First-principles data

Formula & Space group & Functional & Computed largest spacing between adjacent energy levels near the Fermi level [eV] & Computed occupied-unoccupied gap [eV] \\
\hline
Ag3TeSe3Br & R3m & HSE06 & 1.831 & 1.831 \\